PBEsol gives InGaO3 [R3m] a static k value of 12.